First-principles data

orthorhombic In2Ga4Sn (Cmmm) by r2SCAN meta-GGA => n(In 5s) per atom summed over filled states 1.2, normalized first moment of the occupied In 5s projected density of states about EF -4.68 eV, n(In 5p) per atom summed over filled states 1.7, normalized first moment of the occupied In 5p projected density of states about EF -3.62 eV, n(Ga 4s) per atom summed over filled states 1.3, normalized first moment of the occupied Ga 4s projected density of states about EF -5.23 eV
YScInGa (F-43m) by r2SCAN meta-GGA => nearest-neighbour bond length d(Sc–In) 3.09 Å, nearest-neighbour bond length d(Y–Ga) 3.09 Å, nearest-neighbour bond length d(Y–In) 3.09 Å
monoclinic CuMgGe2O6 (C2/c) by HSE06 hybrid DFT => max. abs. magnetic moment per Cu atom (within atomic spheres) 0.79 Bohr magnetons
orthorhombic K2AgCl3F (Immm) by r2SCAN+rVV10 => electronic DOS at the Fermi energy 0.34 per eV per atom
La2Ga3Al5 (P-4m2) by r2SCAN meta-GGA => electronic DOS at the Fermi energy 0.48 per eV per atom
triclinic Mn(PO4)(OH) (P-1) by r2SCAN+U => heat of formation -1.97 eV/atom
monoclinic CdCl2·2H2O (C2/m) by r2SCAN+rVV10 shifted to the HSE06 gap => photon energy at which the direct absorption coefficient reaches 1 μm⁻¹ 5.79 eV, theoretical absorption onset energy minus bandgap 0.56 eV, photon energy at which the direct absorption coefficient reaches 10 μm⁻¹ 6.41 eV, α_dir(589 nm) 0.00 per μm, ideal solar conversion efficiency of a 0.5 micron thick PV cell without phonon-assisted absorption 0.0 %
MgZn (Pmma) by r2SCAN meta-GGA => unsigned quadrupole coupling constant (QCC) of Zn 3.74 MHz, highest Zn NQR frequency 1.09 MHz
hexagonal Y10FeAl3 (P63/mmc) by r2SCAN meta-GGA => n(Y 4d) per atom summed over filled states 2.0, normalized first moment of the occupied Y 4d projected density of states about EF -1.19 eV, n(Fe 3d) per atom summed over filled states 6.9, normalized first moment of the occupied Fe 3d projected density of states about EF -1.81 eV, n(Al 3p) per atom summed over filled states 2.4, normalized first moment of the occupied Al 3p projected density of states about EF -1.83 eV
orthorhombic Rb5PSe4F2 (Amm2) by r2SCAN+rVV10 => conduction-band density-of-states effective mass 1.0 m_e, 300 K effective density of conduction-band states NC 2.6e+19 cm^-3, energy separation to the next conduction band 1.33 eV, hole effective mass mp* 4.8 m_e, mdh* 6.1 m_e, effective density of states for holes at T = 300 K 3.7e+20 cm^-3
KAgFe2Br8 (P-3) by r2SCAN+U+rVV10 shifted to the HSE06 gap => n(0) 2.04, ε∞ 4.15, refractive index n (λ = 589 nm) 2.28, long-wavelength refractive-index anisotropy 0.025, birefringence at 589 nm 0.082, photon energy at which the direct absorption coefficient reaches 1 μm⁻¹ 2.44 eV
NaCO2Cl (C2/m) by HSE06 hybrid DFT => theoretical electronic band gap 6.05 eV